trigonal ScGa<sub>4</sub>AlAs<sub>6</sub> (P3m1) | DD-RSH-CAM | theoretical band gap: 1.5 eV
Ca8SnGeP2 (I4/mmm), at 3 GPa | AM05 | theoretical band gap: 0.0 eV
In3B2As5 (R3m) | M06-SX | theoretical band gap: 0.0 eV
orthorhombic Pt<sub>3</sub>Au<sub>6</sub>ZnHg<sub>2</sub> (Cmm2), -1% biaxial strain parallel to (100) | DFT (r2SCAN) | theoretical band gap: 0.0 eV
hexagonal MgCd<sub>5</sub> (P-62m) | HSEsol | theoretical band gap: 0.0 eV
tetragonal Ag<sub>5</sub>Cu (P4/mmm) | MS-PBEl | theoretical band gap: 0.0 eV
MgCdZn4Se4STe (P1) | hybrid DFT (HSE06) | theoretical band gap: 2.5 eV
MgGaAlSeS2Te (P1) | hybrid DFT (HSE06) | theoretical band gap: 3.0 eV
orthorhombic Sr<sub>2</sub>CdO<sub>3</sub> (Imm2), +0.8% biaxial strain parallel to (001) | DFT (PBEsol) | theoretical band gap: 1.5 eV
rhombohedral Bi<sub>2</sub>ScAlO<sub>6</sub> (R3), +1.5% biaxial strain parallel to (0001) | N12-SX | theoretical band gap: 4.4 eV
Sn7C3 (Imm2) | hybrid DFT (HSE06) | theoretical band gap: 0.0 eV
monoclinic LiAs<sub>3</sub>O<sub>8</sub> (C2/m) | DFT (r2SCAN) (remark: doubtful: two programs disagree under PBEsol) | theoretical band gap: 2.3 eV